First-principles data

Calculations on HfTiGeSi3 in C2 (-2.4% biaxial strain in the (010) plane, other dimensions held) with PET-OMat-S (machine-learned potential) yield a ΔE vs. the undeformed cell of 22.77 meV/atom and a mean in-plane stress σ$_∥$ (positive = tensile) of -10.27 GPa.